| Formula | System | Theory | Net p spin on the atom (in its PAW sphere) [electrons] |
|---|---|---|---|
| monoclinic HfO2 | vanadium atom occupying a Hf lattice site, charge 0, spin 1/2, about C1 symmetry, nucleus: O with 1 V at 2.08 Å and 3 Hf at 2.15 to 2.25 Å, 2.08 Å from the atom with the most spin | HSE | -0.010 |